{"compound": "Ca2HfSnO6", "space_group": "I4/m", "method": "DFT-PBEsol", "cell volume per atom [Å3/atom]": 13}
{"compound": "ordered AlAs0.75P0.25", "space_group": "P-43m, no. 215", "method": "DFT-PBE", "cell volume per atom [Å3/atom]": 23}
{"compound": "BaPd2PSb", "space_group": "P4mm, no. 99", "method": "MACE-MPA-0 (machine-learned potential)", "cell volume per atom [Å3/atom]": 24}
{"compound": "Hf4CN3", "space_group": "C2/m, no. 12", "method": "DFT-PBE", "cell volume per atom [Å3/atom]": 12}
{"compound": "Ga2Al3P2As3", "space_group": "Imm2", "method": "DFT-PBEsol", "cell volume per atom [Å3/atom]": 22}
{"compound": "MgPb3", "space_group": "P-6m2, no. 187", "method": "PET-OMAD-S (machine-learned potential)", "cell volume per atom [Å3/atom]": 28}
{"compound": "scandium tantalate", "space_group": "Cmc21, no. 36", "method": "DFT-PBEsol", "cell volume per atom [Å3/atom]": 13}
{"compound": "B2CS", "space_group": "R3m, no. 160", "method": "PET-OMAD-S (machine-learned potential)", "cell volume per atom [Å3/atom]": 9}